{"compound": "the reaction NiF2* → NiF* + F* on Ni/Si-terminated NiSi(010) (axes b < a < c)", "method": "RPBE//rev-vdW-DF2", "forward activation barrier from the adsorbed reactant [eV]": 0.08}
{"compound": "elementary step RuCl₂(CO)₃* → RuCl(CO)₃* + Cl* on the Cl-precovered (3.7 per nm²) Al-terminated RuAl(100) surface", "system": "1.07 nm² cell", "method": "optB88-vdW//rev-vdW-DF2", "remark": "the same calculation in rev-vdW-DF2 missed its lab check on clean surfaces' barriers; the barrier may be too high, as the path starts above the reactants' lowest state; the search may have missed a lower arrangement of the layer", "forward activation barrier from the adsorbed reactant [eV]": 0.90, "apparent activation energy relative to the gas-phase reactant [eV]": -3.38}
{"compound": "reaction Ru(C2H5)Cp(CO)2* → Ru(C2H5)(CO)2* + (Cp)* on Ru(10-15) precovered with 8.9 O per nm²", "system": "1.69 nm² cell", "method": "r²SCAN+rVV10//rev-vdW-DF2", "remark": "the same calculation in rev-vdW-DF2 missed its lab check on clean surfaces' barriers; the layer rearranges into a higher form than its reference, and a lower one may exist; the layer has a lower arrangement that the search missed; the search may have missed a lower arrangement of the layer; DFT didn't follow the whole path", "forward activation barrier from the adsorbed reactant [eV]": 1.63}
{"compound": "surface reaction HCOOH* → HCO* + OH* on the (111) facet of Ir precovered with 3.1 acac nm⁻²", "system": "1.61 nm² cell, acac: acetylacetonate", "method": "r²SCAN+rVV10//rev-vdW-DF2", "remark": "the same calculation in rev-vdW-DF2 missed its lab check on clean surfaces' barriers; the layer rearranges into a lower form than its reference; the layer has a lower arrangement that the search missed; counts from the reactant's rearranged layer; the top may be too high, as its layer is in a higher form than the reactant's; the search may have missed a lower arrangement of the layer", "forward activation barrier from the adsorbed reactant [eV]": 0.55}